Simulation summary

[r²SCAN] amorphous phase of In-Ga-Zn-O with 2:1:1 cation stoichiometry, O atom (bonded to 1 In, 1 Ga and 1 Zn; 2.43 Å from the defect) at interstitial H (charge -1; as a hydroxyl; nearest metals In at 2.6 Å, In at 2.7 Å, Zn at 2.8 Å, Ga at 2.8 Å and Zn at 3.2 Å) (remark: such values missed their lab check; a learned potential made the glass; it may ionize in a larger cell; metals trap two of the electrons, and in HSE06 such forms are almost never as stable as charge +1): nuclear quadrupole coupling constant C_Q of ¹⁷O = 5.20 MHz, ηQ = 0.68
[HSE06] wurtzite GaN with Zn on 8.33% of the cation sites and O on 8.33% of the anion sites, stress-free, one quasi-random Ga44Zn4N44O4 cell (remark: not checked against measurements): longitudinal wave velocity along the c axis at constant electric displacement = 7.98 km/s
[DD-r²SCAN] monoclinic HfO2 (P21/c), As on Hf's site, net spin 0 μB at charge -3 and 1 μB at charge -4 (remark: one charge is never the lowest (negative U); the same atoms are lower as another defect; a lower electronic state was found; it has rearranged away from the named sites; one vibration describes it poorly; such values missed their lab check): S (q = -3, from the q = -4 geometry) = 100, effective harmonic phonon energy of the q = -3 potential energy curve in the -3/-4 configuration coordinate diagram = 28 meV, effective harmonic phonon energy of the q = -4 potential energy curve in the -3/-4 configuration coordinate diagram = 28 meV
[r²SCAN+rVV10//rev-vdW-DF2] the sublimation Ti2(C6H18N4Si)2(NMe2)4(s) → Ti2(C6H18N4Si)2(NMe2)4(g) (C6H18N4Si has SMILES CN(C)[Si]([N-2])(N(C)C)N(C)C), molecular crystal, space group P-1, 1 formula unit per primitive cell (remark: the same calculation in rev-vdW-DF2 missed its lab check on differences between like compounds): sublimation energy excluding zero-point and thermal contributions = 178.7 kJ/mol, latent heat of sublimation at 298 K = 175.9 kJ/mol
[transition-state theory on r²SCAN+rVV10] sp²-bonded amorphous phase of BN, one Xe atom, at the migration bottleneck of one glass model, inside a ring with 7 B and 7 N members, centred 0.94 Å from the nearest atom before gas insertion, tightest contact 2.58 Å from guest Xe to host N (remark: not checked against measurements; the glass is a bond-switching model; bonds of the glass change; uncertain by an order of magnitude or more; a real film may be far more permeable): log10 of that cell's dilute-gas permeability in mol/(m s Pa) at 25 °C = -143.5, log10 of that cell's dilute-gas permeability in mol/(m s Pa) at 200 °C = -95.9, log10 of that cell's dilute-gas permeability in mol/(m s Pa) at 400 °C = -71.8
[LDA] gadolinium-doped Hf0.5Zr0.5O2 in the polar Pca2_1 phase, Gd on 6.25% of cation sites with compensating V_O on 1.56% of O sites, (111) thin film, in-plane biaxial strain +2%, one Hf15Zr15Gd2O63 quasirandom supercell, homogeneous ferroelectric switching along the Pbcm path in which O²⁻ penetrates the cation planes (remark: the same calculation in r2SCAN+rVV10 missed its lab check; real films switch at far lower fields): intrinsic switching field from the maximum slope of the energy path, forward = 19.8 MV/cm, intrinsic Ec from the steepest slope of the path (backward) = 18.3 MV/cm
[HSE06] rock-salt magnesium oxide, boron-for-oxygen substitution (remark: an unsure finite-size correction; the host's gap may be too narrow): transition level ε(4+/5+) measured from the VBM = 1.21 eV, transition level ε(4+/5+) measured down from the CBM = 5.33 eV
[r²SCAN-D4//ωB97X-D3(BJ)] gas-phase dissociative electron attachment e⁻ + TiCp(OH) → TiCp + OH⁻ (remark: not checked against measurements; a ground state's spin is unsure): thermodynamic energy threshold E_thr at 0 K = 3.85 eV
[ωB97M-V//ωB97X-D3(BJ)] gas-phase dissociation Mo(O)MeCl⁺ → MoOCl + CH3⁺ (remark: not checked against measurements): dissociation energy at 0 K = 4.08 eV
[transition-state theory on HSE06-D3(BJ)//r²SCAN+rVV10] amorphous SiO2 with 4.1 OH/nm², reaction O-H* + Ru(EtCp)(NC4H4) → O-Ru(NC4H4)* + EtCpH (Ru(EtCp)(NC4H4) = (ethylcyclopentadienyl)(pyrrolyl)ruthenium), cell footprint 1.45 nm², gas pressure set to 10 Pa (remark: r2SCAN+rVV10 missed its lab check on sticking probabilities; a lower path may exist; an upper limit; one patch of a glass that a learned potential made; the adsorbed and transition states count from slightly different forms of the surface; the product can fall back, so it assumes a further step that takes 1 s; the reference surface relaxed to a lower form; the slab has a lower form; with estimated vibrations): lg(r_net / s⁻¹) per site, competing pathways excluded, T = 150 °C = -21.9, lg(r_net / s⁻¹) per site, competing pathways excluded, T = 250 °C = -14.7, lg(r_net / s⁻¹) per site, competing pathways excluded, T = 350 °C = -11.6, lg(r_net / s⁻¹) per site, competing pathways excluded, T = 450 °C = -9.7
[HSE06 ΔSCF on r²SCAN+rVV10 geometries] bare Si(100), with buckled dimers (p(2×2)), Si atom (bonded to 2 H and 2 I) of intact adsorbed SiH2I2, coverage 0.85 per nm² (remark: not checked against measurements; at best metastable, as a reacted form is lower; less sure, as electrons probably drifted into a level that the hole pulls down): ΔBE(Si 2p3/2) vs. Si bonded to 2 H and 2 I in SiH2I2(g) = -1.04 eV
[BEEF-vdW on rescaled rev-vdW-DF2 geometries] Al substituting for one Ni atom 2.0 Å beneath the (111) surface of ferromagnetic Ni (remark: the same calculation in rev-vdW-DF2 missed its lab check on pure metals): incorporation energy of Al in place of Ni with respect to crystalline Al and ferromagnetic crystalline Ni = -1.62 eV, ΔE_seg (this site minus the equivalent site at 4.0 Å depth) = -0.11 eV
[r²SCAN+rVV10] OSG (SiCOH) with one methyl group per three Si atoms (modeled as Si30C10O55H30), one CH4 molecule, guest at the transition state in a single cell's bottleneck, centred 1.16 Å from the closest atom of the undisturbed network, shortest nonbonded contact H···H = 2.15 Å (remark: the glass is a bond-switching model): atoms-in-molecules (AIM) net molecular charge = 0.00 e, r_max (longest bond in the molecule) = 1.092 angstrom, Δr_max of the host atoms = 1.74 angstrom, ΔE_strain of the amorphous host = 0.68 eV
[r²SCAN] Ti substituting for Al at the Σ5 (310)[001] symmetric tilt grain boundary in RhAl with the CsCl structure, substitutional at an Al site 1.3 Å from the GB plane, one solute per 0.84 nm² (remark: not checked against measurements): bulk-to-segregation-site energy difference for the solute, substitutional in bulk RhAl as reference (negative = exothermic segregation) = 0.07 eV
[PW6B95-D3(BJ)//ωB97X-D3(BJ)] reactant complex of the gas-phase oxidative addition Rh(C2H4)(acac) + NH3 → RhH(C2H4)(acac)(NH2), singlet; acac: acetylacetonate (remark: not checked against measurements): relative enthalpy ΔH at 298 K (isolated reactants taken as zero) = -138.8 kJ/mol
[r²SCAN+rVV10] S substituting for Ti at the coincidence interface of C54 TiSi2(001) with two sheets of graphene, substituting on the most open Ti site, one solute atom per 0.59 nm², matched at 1:4 surface cells, rotated by 0.1°, graphene strained by -2.8% and -3.4%, with a the shortest axis and c the longest (remark: not checked against measurements; an idealized interface, with no sites tried inside the graphene; the solute relaxes over 1 Å off that site): bulk-to-segregation-site energy difference for the solute, substitutional in bulk TiSi2 as reference (negative = exothermic segregation) = -2.68 eV
[HISS] monoclinic gallium oxide, interstitial nitrogen atom, total magnetic moment 0 μB for q = +3 and 1 μB for q = +2, metastable configuration at q = +3 (remark: the same atoms are lower as another defect; this method missed its lab check): transition level ε(2+/3+) measured from the VBM = 1.69 eV, transition level ε(2+/3+) measured down from the CBM = 3.70 eV
[r²SCAN] polar orthorhombic ZrO2 (space group Pca2_1) with 12.5% of the cations replaced by Al and 6.25% of the anions replaced by F, 0 GPa, Zr28Al4O60F4 quasirandom supercell, single configuration (remark: not checked against measurements; the polar phase is strongly distorted; a more distorted form of the stress-free polar phase is lower): average ion-clamped dielectric constant ε∞ = 4.65
[RPBE-D3//r²SCAN+rVV10] atomic H adsorbed on bare monoclinic ZrO2(001), coverage 0.93 per nm² (remark: not checked against measurements; the surface is metastable, as it has a lower form): adsorption energy, negative when adsorption is favourable = -1.52 eV, adsorption energy E_ads, with ½ E(H2) as the adsorbate reference = 0.77 eV
[transition-state theory on HSE06-D3(BJ)//r²SCAN+rVV10 with a ωB97M-V cluster correction] Si0.5Ge0.5(100), with OH on each dimer's Si and H on its Ge, on alternate sides of the row, etch step (*Ge)(*GeH)(*Si)Si(OH) + HF(g) → (*Ge)(*GeH)SiF(OH) + *SiH (HF breaking the Si-Si back bond), at the Si that starts bonded to O at 1.66, Si at 2.36, Ge at 2.40 and Ge at 2.47 Å, whose 2.36 Å bond breaks, 1.22 nm² cell (remark: r2SCAN+rVV10 missed its lab check on barriers; one random arrangement of the alloy): log10 of the forward rate per vacant site (s⁻¹) from the gas at a reactant partial pressure of 1 Torr and 250 °C = -9.1, log10 of the forward rate per vacant site (s⁻¹) from the gas at a reactant partial pressure of 1 Torr and 600 °C = -4.3, log₁₀ of the surface reaction rate constant k (s⁻¹) from the adsorbed state at 25 °C = -18.2, log₁₀ of the surface reaction rate constant k (s⁻¹) from the adsorbed state at 250 °C = -4.9, log₁₀ of the surface reaction rate constant k (s⁻¹) from the adsorbed state at 600 °C = 2.2
[B2GP-PLYP-D3(BJ)//ωB97X-D3(BJ)] the gas-phase dissociative ionization e⁻ + ZrOF2 → ZrF2 + O⁺ + 2 e⁻ (remark: not checked against measurements; a ground state's spin is unsure): thermodynamic energy threshold E_thr at 0 K = 21.24 eV
[ωB97M-V//ωB97X-D3(BJ)] gas-phase dissociation BCl(NEt2)⁻ → BCl⁻ + NEt2 (remark: not checked against measurements): dissociation energy at 0 K = 4.32 eV
[rev-vdW-DF2] dimethylaminosilane (DMAS) adsorbed on a bare Pd(111) slab, coverage 0.95 per nm², reacted: split into SiC2H7N (on Pd) and 2 × H (on Pd), 2 Si-H bonds opened (remark: the same calculation in r2SCAN+rVV10 missed its lab check): reactive adsorption energy relative to the gas-phase molecule (negative = exothermic) = -3.49 eV
[r²SCAN+rVV10] borophosphosilicate glass with three B and two P to 14 Si (modelled as Si28B6P4O75), reaction P-O + H2 → P-H + H-O of one molecule with one P-O bond, at one 1.56 Å bond picked as typical, with the attacked P bonded to 4 O, and the leaving O to 1 P and 1 Si at an angle of 143° to the bond, at the transition state (remark: the glass is a bond-switching model; other bonds change too; the highest of 2 saddles; the H passes by way of another atom; a higher saddle may lie on the way): QTAIM charge of the attacked P center = 3.73 e, Bader charge on the leaving O atom = -1.61 e, QTAIM charge of the molecule's attacking H atom = -0.54 e, Bader charge q(H) of the transferred atom = 0.56 e
[r²SCAN+rVV10] organosilicate glass (SiCOH) with CH2 as a quarter of its bridges (modelled as Si32C16O48H32), reaction Si-C + NH3 → Si-NH2 + H-C of one molecule with one Si-C bond, at one 1.87 Å bond picked as typical, with the attacked Si bonded to 2 O and 2 C, and the leaving C to 2 H and 2 Si at angles of 109°, 110° and 111° to the bond, before the molecule comes (remark: the glass is a bond-switching model): QTAIM charge of the attacked Si center = 3.04 e, Bader charge on the leaving C atom = -1.44 e
[r²SCAN molecular dynamics] structurally reorganized variant of NH2- and NH-bearing amorphous Si3N4, one impact of a neutral 15 eV Ar atom, incident along the normal, aimed at a point 0.1 Å from the highest Si atom, on a line that passes 0.60 Å from H 0.7 Å above the top and 0.66 Å from N at the top, slab at 0 K, depths below the host's highest atom, negative above it (remark: one trajectory, not a mean; a learned potential made the glass): r(projectile–nearest atom) at t = 1.3 fs = 3.00 angstrom, r(projectile–nearest atom) at t = 8.8 fs = 2.38 angstrom, r(projectile–nearest atom) at t = 16.3 fs = 1.84 angstrom, r(projectile–nearest atom) at t = 24.8 fs = 1.87 angstrom, r(projectile–nearest atom) at t = 29 fs = 1.92 angstrom, r(projectile–nearest atom) at t = 36.1 fs = 2.12 angstrom
[ωB97X-D3(BJ)] gas-phase reaction CoCp(CO) + Si(OH)(OSiH3)3 → CoH(OSi(OSiH3)3)Cp(CO), second reactant: a molecular model of a lone silanol; surface modeled: silica: standard entropy of activation at 298 K (p° = 1 bar) on the triplet surface with respect to infinitely separated reactants = -201.6 J/(mol K), zero-point component of ΔH‡ for the S = 1 pathway vs. separated reactants = -9.3 kJ/mol
[HSE06 on r²SCAN+rVV10 geometries] polar orthorhombic (Pca21) Hf0.5Zr0.5O2 with Ga on 3.12% of the cation sites and F on 1.56% of the anion sites, stress-free, one quasi-random Zr16Hf15GaO63F cell, uniform polarization reversal with oxygen crossing the cation planes, through Pbcm: theoretical Eg (at the transition state) = 5.6 eV
[PBE0-D3(BJ)] the gas-phase reaction HfBr(OMe)3 → Hf(OMe)3 + Br (remark: not checked against measurements): reaction enthalpy for bond cleavage at 298 K = 446.5 kJ/mol, entropy change of the reaction at 298 K and 1 bar = 173 J/(mol K)
[r²SCAN ΔSCF on r²SCAN+rVV10 geometries] bare Ru(0001), surface Ru atom (bonded to H and 9 Ru; level with the adsorbate-free surface's top heavy atom; one of 4 alike) beside reacted SiH2I2 (split into Si (on Ru), 2 × H (on Ru) and 2 × I (on Ru)), coverage 0.99 per nm² (remark: its lab check passed, but had no case like this; other products may be lower): Ru 3d5/2 core-level binding energy relative to EF (calibrated against one experimental peak) = 279.66 eV, ΔBE(Ru 3d5/2) vs. the substrate peak = -0.33 eV, Ru 3d5/2 initial-state shift vs. the substrate line = -0.26 eV, final-state component of the Ru 3d5/2 CLS (referenced to the substrate line) = -0.07 eV
[PBEsol ΔSCF on r²SCAN+rVV10 geometries] bare C54-TiSi2(001), F atom (bonded to C, and to Ti of the surface; F-C 1.57 Å, F-surface Ti 2.10 Å; one of 2 alike) of intact adsorbed hexafluorobutadiene, coverage 0.64 per nm² (remark: not checked against measurements; the thin slab distorts; the surface is metastable, as it has a lower form; at best metastable, as a reacted form is lower): shift in fluorine 1s binding energy, referred to the vacuum level by adding the adsorbate-free surface's work function, from that of C-bonded F lying 1.35 Å from its heavy neighbor in C4F6 vapor = -4.26 eV
[B3LYP-D4/C-PCM] seventh transition state in the aqueous cleavage of the Si-N bond of Si(NH2)2F-NHSiH3 (a cluster model of silicon nitride) by water (helped by NH4⁺), 3 further explicit waters, etchant at 1 mol/L, associative path; at this point: Si-N breaks: d(Si–N) for the bond to the leaving group = 2.707 angstrom, magnitude of the imaginary wavenumber = 86 1/cm